We ran GGA-PBEsol on triclinic Fe2YLaC4 in P1, triclinic (1 + 1 superlattice) (remark: doubtful) and found that its average distance between La and its 14 nearest neighbours is 2.835 Å.